{"formula": "a free-standing (010) film of 6 cation layers cut from polar orthorhombic (Pca21) Hf0.5Zr0.5O2", "case": "polar axis c, Hf and Zr in alternate planes, 2×1 cell, bare, doped with 1 La for Hf and 1 interstitial H per 53 Å² cell, dopants in the outermost cation layer", "xc": "r2SCAN on r2SCAN+rVV10 geometries", "remark": "not checked against measurements", "solution energy E_sol referenced to h-La2O3, H2O and m-HfO2 [eV per La]": -2.160, "doping-induced change in the vacuum level difference (dopant-side surface minus opposite surface) [eV]": -1.76}